First-principles data

Q: What does optB88-vdW//rev-vdW-DF2 give for the reaction Me-amd* → CH3NC(CH3)NCH2* + H* on the Al/Ru-terminated RuAl(110) surface (Me-amd: N,N'-dimethylacetamidinate) (remark: not checked against measurements)?
A: The reaction energy with each species adsorbed separately is -0.32 eV.